Crystal; Space group; System; Theory; Result
Mg3HgO4; No. 31; -; hybrid DFT (HSE06); "computed minimum direct band gap 2.72 eV; density ρ 5.37 g/cc; signed distance to the hull of all other phases (positive above) 109 meV atom⁻¹"
Ti3SiN2; P63/mmc; -; DFT (PBEsol); "G-modulus 140 GPa; E-modulus 346 GPa"
Ni6GaAs; P4/mmm; wavelength: 1240, thickness: 10; DFT (r2SCAN); "colour coordinate b* 7; CIE 1976 a,b chroma 7; planar-surface αs 34 %; light transmittance τv of a layer of thickness 10 nm under daylight illumination 20 %; hyperbolic bandwidth 0.00 eV; polarised reflectance contrast ΔR at 1240 nm 1 points"
Ac3Zn8; Immm; -; DFT (r2SCAN); "density ρ 7.77 g/cc; signed distance to the hull of all other phases (positive above) 6 meV atom⁻¹; cohesive energy per atom 2.36 eV atom⁻¹; D(EF) 0.84 per eV per atom"
Hg8Bi; No. 2; (10-1) facet; r2SCAN+rVV10; surface energy per unit area 0.50 J/m2
Pd2PtAg; No. 47; spin-orbit: if heavy; the bands' velocities (r2SCAN, with PBEsol's spin-orbit correction); bare plasma frequency from the r2SCAN functional, after any correction for spin-orbit effects 4.38 eV
DyMoC2; No. 62; -; DFT (PBEsol); atomic volume 12.6 Å³ per atom
MnSb2; I4/mcm; -; DFT (r2SCAN); magnetization M 0.00 μ_B/atom
Sb2SeBr; No. 166; (0001) facet; r2SCAN+rVV10; surface energy per unit area 0.14 J/m2
LiRuF6; R-3; u: 8.0, j: 1.2, double counting: following, bands: r2scan, kelvin: 1200, wavelength: 633; r2SCAN+DMFT at 1200 K with U = 8 eV, J = 1.2 eV and no U on the anions; DMFT-calculated linear absorption coefficient for 633 nm light 0.0 per μm
CsUNbO6; No. 14; -; Boltzmann equation in r2SCAN; "off-diagonal fraction κOD/κL at 300 K (BTE, r2SCAN) 34.00 %; max-to-min anisotropy ratio of the phonon thermal conductivity at 300 K from r²SCAN BTE calculations 2.80; lattice contribution to the thermal conductivity along the least conducting axis at 300 K, calculated by solving the BTE with the r²SCAN functional 0.37 W m⁻¹ K⁻¹; r2SCAN Boltzmann-equation mean phonon linewidth relative to frequency at 300 K 3.90 %; average κL (r2SCAN, 300 K) 0.78 W m⁻¹ K⁻¹"
melilite-type barium magnesium disilicate; -; -; DFT (r2SCAN); "G-modulus 44 GPa; E-modulus 113 GPa"